With r2SCAN+D3(BJ), we obtain for monoclinic KCl₂ in C2/m a shortest K nearest-neighbor distance of 3.084 Å.